Computed values

a-La2O3/a-SiO2 interface with a nearby oxygen vacancy, 6.1 Å into the amorphous La2O3 from interface 1 | r2SCAN meta-GGA (remark: one site in one model; a nearby site is lower; a lower state of another sort isn't counted; includes a wider rearrangement of the stack; a lower structure may be missing; the same calculation in HSE06 missed its lab check) | E(+2/+1) − EV, with EV of amorphous La2O3 2.58 eV